DFT results

r2SCAN gives Ba9Sr11O20 [P4/mmm, no. 123] an elastic shear modulus of 45 GPa and an elastic modulus (E) of 114 GPa. r2SCAN+U predicts that FeVF6 [R-3, no. 148] has an atomic volume of 12.5 A^3/atom.